Calculated properties

## Al2PdPtBa (Cmme), (110) face, 4.5 Å thin film
r2SCAN results
surface energy σ: 0.81 J/m²

## V2TiHfGe2 (I4mm), Ta on the vanadium site, 1 out of 10
HSE06 results
remark: doubtful: it includes the strain energy of another functional's geometry
substitution energy: 0.17 eV

## Cu2CaGeS4 (I-42m), (100) face, 5.8 Å thin film
PET-OMat-S+D3(BJ) (machine-learned potential) results
surface energy σ: 0.76 J/m²

## Nb6CP2 (C2/m), (110) surface, 9.5 Å film
SevenNet-l3i5 (machine-learned potential) results
surface energy σ: 2.46 J/m²

## Ca2Ba2As2O (I4/mmm), S on the As site, 1 out of 10
r²SCAN+D3(BJ)-ATM results
substitution energy: -0.93 eV

## Sn4CuCo (P4/mmm), (101) face, 10.8 Å thin film
r2SCAN results
remark: doubtful: the cells may be in different spin or electronic states, so their differences needn't come from the stated change
surface energy σ: 0.61 J/m²

## MgAgAs-type PtTiGe
sX-LDA results
theoretical largest spacing between adjacent energy levels near the Fermi level: 1.002 eV
theoretical occupied-unoccupied gap: 1.002 eV

## InPd2Y2 (P4/mbm), (100) face, 3.8 Å thin film
MS-B86bl results
remark: doubtful: it includes the strain energy of another functional's geometry
surface energy σ: 1.30 J/m²

## Mg2Sr3Ba3 (Immm), (100) face, 8.9 Å thin film
SG4 results
electronic density of states near the Fermi level (within about 0.2 eV): 1.323 states/eV per atom

## MoWNbTa (P4mm), (110) face, 11.3 Å thin film
TM results
remark: doubtful: it includes the strain energy of another functional's geometry
surface energy σ: 3.21 J/m²

## Ag2MgSiTe4 (I-42m), Zn on the Ag site, 1 out of 8
HSE06 results
theoretical largest spacing between adjacent energy levels near the Fermi level: 1.204 eV
theoretical occupied-unoccupied gap: 0.000 eV

## CoBaF6 (R-3m), (11-20) face, 7.3 Å thin film
r²SCAN+rVV10 results
largest local magnetic moment (spin contribution): 3.447 μB

## Mo2W3Ge2Si8 (C2/m), In on the Ge site, 1 out of 6
HSE06 results
remark: doubtful: it includes the strain energy of another functional's geometry
substitution energy: 1.76 eV

## face-centered cubic Zr, (110) face, 7.9 Å thin film
HISS results
work function Φ: 3.14 eV
expt.: Zr (P63/mmc): work function = 4 eV (approximate mid-value of reported values)

## GaIr2Ti (P4/mmm)
r²SCAN+SOC results
electronic density of states near the Fermi level (within about 0.4 eV): 0.485 states/eV per atom

## Fe3MnHf4 (P4/mmm), (110) face, 11.0 Å thin film
r2SCAN results
electronic density of states near the Fermi level (within about 0.2 eV): 0.599 states/eV per atom
spin polarisation in the vicinity of the Fermi level: -32.15 %
largest local magnetic moment (spin contribution): 3.498 μB

## AgAuSn (F-43m)
SevenNet-l3i5 (machine-learned potential) results
longitudinal wave velocity of the polycrystalline aggregate: 2.593 km s⁻¹
vt (polycrystal): 0.427 km s⁻¹
Debye temperature derived from elastic moduli: 51.02 K

## Sc6Ge2PS3 (C2/m), neutral Ge vacancy, 36-atom cell
HSE03 results
electronic density of states near the Fermi level (within about 0.4 eV): 0.260 states/eV per atom

## GaCr2C (R3m), (11-20) face, 4.2 Å thin film
PBEsol results
net magnetic moment μ: 0.33 Bohr magnetons per atom

## Nb2AlC MAX phase (P63/mmc), Sn substituting for Al, 12.5% Sn
PBEsol results
electronic density of states near the Fermi level (within about 0.4 eV): 0.364 states/eV per atom

## CuMn2As2O8 (P-1), (001) face, 12.3 Å thin film
r2SCAN results
theoretical electronic band gap: 0.15 eV

## Sr2ZrGeO6 (Fm-3m), In substituting for Ge, 1 in 4
r2SCAN results
remark: doubtful: the cell's symmetry or starting geometry may have kept it from a lower structure
total spin moment ms of the cell: 0.989 μB
largest local magnetic moment (spin contribution): 0.111 μB

## GaNiMgSr (R3m), Zr on the Sr site, 1 out of 8
HSE06 results
electronic density of states near the Fermi level (within about 0.4 eV): 0.520 states/eV per atom

## 2Ha-TaSe2, Au on the Ta site, 1 out of 8
optB88-vdW results
remark: doubtful: the cells may differ in a second way, such as a distortion that only some of them made, so their differences needn't come from the stated change
electronic density of states near the Fermi level (within about 0.4 eV): 0.469 states/eV per atom

## RhAgGeS4 (Imma), neutral vacancy on the Ge sublattice, 28-atom host supercell, chemical potentials taken from the elemental phases
r2SCAN results
formation enthalpy: 4.25 eV

## IrLiRb2H6 (P-3m1), (11-20) face, 5.9 Å thin film
HSEsol+SOC results
theoretical direct gap Eg,dir: 3.173 eV

## Ni4ScLa (F-43m), Hf on the Sc site, 1 out of 4
PBEsol results
electronic density of states near the Fermi level (within about 0.4 eV): 0.698 states/eV per atom

## Ta3NbNi16Al4 (P-43m)
PBEsol results
formation energy from the elements: -0.35 eV atom⁻¹

## GaZnPdRh (P4mm), neutral antisite Pd on the Zn sublattice, 32 atoms/cell
PBEsol results
electronic density of states near the Fermi level (within about 0.4 eV): 0.315 states/eV per atom

## Ru2EuAs2, (101)-oriented film, roughly 8 Å in thickness, outermost As sites occupied by P
PBEsol results
net magnetic moment μ: 1.37 Bohr magnetons per atom

## AgMg2BaSi (I4mm), (100) face, 4.5 Å thin film
LDA results
electronic density of states near the Fermi level (within about 0.2 eV): 0.507 states/eV per atom

## IrF3 (R-3c), (10-10) face, 5.7 Å thin film
PBEsol results
electron affinity: 5.95 eV